Simulation summary

Within MACE-MPA-0 (machine-learned potential), RbSb$_{2}$ (C2/m, monoclinic) is found to have a formation energy of -0.29 eV per atom.

Within DFT-PBE, rutile WO2 (P42/mnm) is found to have a formation energy of -1.83 eV per atom. As measured, WO2 (P21/c) has a formation enthalpy of -570 kJ/mol (298 K).